DFT results

Within r2SCAN+rVV10 with HSE06 band edges, tetragonal PrOI (001) with a cubic ScPdSb (100) overlayer (remark: 4f levels left out) is found to have a valence band offset of ScPdSb with respect to PrOI of 3.51 eV and a conduction band offset of ScPdSb with respect to PrOI of -0.410 eV. Within r2SCAN+rVV10 with HSE06 band edges, tetragonal CuInS$_2$ (110) with an orthorhombic SrHfO$_3$ (001) overlayer is found to have a valence band offset of SrHfO$_3$ with respect to CuInS$_2$ of -2.13 eV and a conduction band offset of SrHfO$_3$ with respect to CuInS$_2$ of 2.43 eV. cubic Ge (111) with an antifluorite Be$_2$C (111) overlayer was studied in r2SCAN+rVV10 with HSE06 band edges, where its valence band offset of Be$_2$C with respect to Ge equals -0.491 eV and its conduction band offset of Be$_2$C with respect to Ge equals 0.747 eV. Within r2SCAN+rVV10 with HSE06 band edges, t-ZrO$_2$ (101) with a monoclinic AlNbO$_4$ (001) overlayer is found to have a valence band offset of AlNbO$_4$ with respect to ZrO$_2$ of 0.197 eV and a conduction band offset of AlNbO$_4$ with respect to ZrO$_2$ of -0.380 eV. Within r2SCAN+rVV10 with HSE06 band edges, rhombohedral Al$_4$C$_3$ (0001) with a cubic MgRh$_2$O$_4$ (111) overlayer is found to have a valence band offset of MgRh$_2$O$_4$ with respect to Al$_4$C$_3$ of -1.20 eV and a conduction band offset of MgRh$_2$O$_4$ with respect to Al$_4$C$_3$ of -0.221 eV. Within r2SCAN+rVV10 with HSE06 band edges, orthorhombic BaMgF$_4$ (010) with a cubic BaO (100) overlayer is found to have a valence band offset of BaO with respect to BaMgF$_4$ of 5.17 eV and a conduction band offset of BaO with respect to BaMgF$_4$ of -1.06 eV. P21/c PrCuS2(001) on I-42d CuAlS2(101) was studied in r2SCAN+rVV10 with HSE06 band edges (remark: 4f levels left out), where its valence band offset of PrCuS$_2$ with respect to CuAlS$_2$ equals 0.236 eV and its conduction band offset of PrCuS$_2$ with respect to CuAlS$_2$ equals -0.842 eV. orthorhombic GeAsSe (001) with a triclinic Mg$_2$V$_2$O$_7$ (010) overlayer was studied in r2SCAN+rVV10 with HSE06 band edges, where its valence band offset of Mg$_2$V$_2$O$_7$ with respect to GeAsSe equals -2.58 eV and its conduction band offset of Mg$_2$V$_2$O$_7$ with respect to GeAsSe equals -0.636 eV. cubic SrTiO$_3$ (100) with a hexagonal CuScO$_2$ (11$\bar{2}$0) overlayer was studied in r2SCAN+rVV10 with HSE06 band edges, where its valence band offset of CuScO$_2$ with respect to SrTiO$_3$ equals 0.997 eV and its conduction band offset of CuScO$_2$ with respect to SrTiO$_3$ equals 1.31 eV. Within r2SCAN+rVV10 with HSE06 band edges, Pnma BiCuS2(001) on P4/nmm SmSF(001) (remark: 4f levels left out) is found to have a valence band offset of BiCuS$_2$ with respect to SmSF of 1.25 eV and a conduction band offset of BiCuS$_2$ with respect to SmSF of 0.412 eV. Within r2SCAN+rVV10 with HSE06 band edges, tetragonal SnO$_2$ (101) with a hexagonal K$_3$P (10$\bar{1}$0) overlayer, lattice match 2 is found to have a valence band offset of K$_3$P with respect to SnO$_2$ of 2.94 eV and a conduction band offset of K$_3$P with respect to SnO$_2$ of 0.963 eV. Within r2SCAN+rVV10 with HSE06 band edges, cubic Si (111) with an orthorhombic Ca$_2$Ge (100) overlayer is found to have a valence band offset of Ca$_2$Ge with respect to Si of 0.545 eV and a conduction band offset of Ca$_2$Ge with respect to Si of 0.124 eV. tetragonal CuGaSe$_2$ (101) with an orthorhombic Ag$_3$PS$_4$ (010) overlayer was studied in r2SCAN+rVV10 with HSE06 band edges, where its valence band offset of Ag$_3$PS$_4$ with respect to CuGaSe$_2$ equals -0.517 eV and its conduction band offset of Ag$_3$PS$_4$ with respect to CuGaSe$_2$ equals 0.415 eV. Within r2SCAN+rVV10 with HSE06 band edges, tetragonal SrTiN$_2$ (001) with a TiO$_2$ (112) (I4$_1$/amd) overlayer is found to have a valence band offset of TiO$_2$ with respect to SrTiN$_2$ of -3.12 eV and a conduction band offset of TiO$_2$ with respect to SrTiN$_2$ of -1.44 eV. Within r2SCAN+rVV10 with HSE06 band edges, tetragonal AlInP$_2$ (100) [zincblende (110)] with a cubic GeTe (100) overlayer is found to have a valence band offset of GeTe with respect to AlInP$_2$ of 0.678 eV and a conduction band offset of GeTe with respect to AlInP$_2$ of -1.23 eV. Within r2SCAN+rVV10 with HSE06 band edges, orthorhombic Si$_2$N$_2$O (010) with a trigonal Se (10$\bar{1}$0) overlayer is found to have a valence band offset of Se with respect to Si$_2$N$_2$O of 1.31 eV and a conduction band offset of Se with respect to Si$_2$N$_2$O of -3.76 eV. R3m Sb2TeSe2(0001) on Fd-3m ZnAl2S4(111) was studied in r2SCAN+rVV10 with HSE06 band edges, where its valence band offset of Sb$_2$TeSe$_2$ with respect to ZnAl$_2$S$_4$ equals 0.332 eV and its conduction band offset of Sb$_2$TeSe$_2$ with respect to ZnAl$_2$S$_4$ equals -2.58 eV. Within r2SCAN+rVV10 with HSE06 band edges, P2/c InNbO4(11-1) on C2221 BaNb2O6(001) is found to have a valence band offset of InNbO$_4$ with respect to BaNb$_2$O$_6$ of -0.104 eV and a conduction band offset of InNbO$_4$ with respect to BaNb$_2$O$_6$ of 0.423 eV. Within r2SCAN+rVV10 with HSE06 band edges, cubic GaSb (110) with a tetragonal Ga$_2$AsP (112) [zincblende (110)] overlayer is found to have a valence band offset of Ga$_2$AsP with respect to GaSb of -0.415 eV and a conduction band offset of Ga$_2$AsP with respect to GaSb of 0.730 eV. Pnnm RuSb2(110) on P21/m ZrSe3(001) was studied in r2SCAN+rVV10 with HSE06 band edges, where its valence band offset of RuSb$_2$ with respect to ZrSe$_3$ equals -0.0331 eV and its conduction band offset of RuSb$_2$ with respect to ZrSe$_3$ equals -0.458 eV. tetragonal CuGaS$_2$ (103) with a hexagonal Na$_3$As (10$\bar{1}$1) overlayer was studied in r2SCAN+rVV10 with HSE06 band edges, where its valence band offset of Na$_3$As with respect to CuGaS$_2$ equals 0.874 eV and its conduction band offset of Na$_3$As with respect to CuGaS$_2$ equals -0.594 eV. cubic SrTiO$_3$ (100) with an orthorhombic Sr$_2$Nb$_2$O$_7$ (010) overlayer, lattice match 2 was studied in r2SCAN+rVV10 with HSE06 band edges, where its valence band offset of Sr$_2$Nb$_2$O$_7$ with respect to SrTiO$_3$ equals -0.902 eV and its conduction band offset of Sr$_2$Nb$_2$O$_7$ with respect to SrTiO$_3$ equals -0.186 eV. Within r2SCAN+rVV10 with HSE06 band edges, Pm-3m Ca3PN(110) on P42/mnm SnO2(110), fit 2 is found to have a valence band offset of Ca$_3$PN with respect to SnO$_2$ of 3.08 eV and a conduction band offset of Ca$_3$PN with respect to SnO$_2$ of 1.85 eV. chalcopyrite-type ZnSnSb$_2$ (101) with a tetragonal CsAgO (110) overlayer was studied in r2SCAN+rVV10 with HSE06 band edges, where its valence band offset of CsAgO with respect to ZnSnSb$_2$ equals -2.75 eV and its conduction band offset of CsAgO with respect to ZnSnSb$_2$ equals -0.383 eV.